First-principles data

compound  system  functional  remark  isotropic HFCC for lanthanum-139 [MHz]  ¹³⁹La dipolar hyperfine term A_dip (A∥ = A_iso + 2A_dip) [MHz]
A-lanthanum sesquioxide  missing O atom complexed with a substitutional Y impurity at the La site (v(O)–Y(La)), charge +1, spin 1/2, on the O site with 6 La at a mean 2.73 Å, about Cs symmetry, nucleus: La with 7 O at 2.35 to 2.78 Å, 6.14 Å from the atom with the most spin, mean of 2 alike  r2SCAN on HSE06 geometries  the isotropic part lacks core polarization  12.0  0.20